Simulation summary

Within HSE06, Au substituting for Si in 3C-silicon carbide (F-43m) (total spin moment of 2 μB in the +1 charge state and 3 μB in the 0 charge state) (remark: from an extrapolated curve; such barriers missed their lab check, and real ones can be far lower) is found to have a classical capture barrier from the configuration-coordinate curves (hole capture at charge 0) of 0.15 eV.

Se substituting for O in beta-gallium oxide (C2/m) (4-fold Ga-coordinated O site, mean distance 2.01 Å, total magnetic moment 0 μB for q = +4 and 1 μB for q = +3, metastable configuration for q = +3) was studied in r2SCAN (remark: it has rearranged away from the named sites; one charge is never the lowest (negative U); an unsure charge correction; from an extrapolated curve; such barriers missed their lab check, and real ones can be far lower), where its classical capture barrier from the configuration-coordinate curves (electron capture at charge +4) equals 0.00 eV and its Marcus capture barrier (electron capture at charge +4) equals 0.00 eV.